| Compound | Symmetry | Case | Functional | Isotropic ¹⁴N hyperfine coupling a [MHz] | Axial ¹⁴N hyperfine coupling b (A∥ = a + 2b) [MHz] | Net spin on the atom (in its Voronoi cell) [electrons] |
|---|---|---|---|---|---|---|
| wurtzite aluminium nitride | P6_3mc | Pt substitutional on Al (Pt_Al), charge -1, spin 1, about Cs symmetry, nucleus: N with 4 Al at 1.90 to 1.91 Å, 3.05 Å from the atom with the most spin | PBEsol on HSE06 geometries | 6.88 | 1.08 | 0.050 |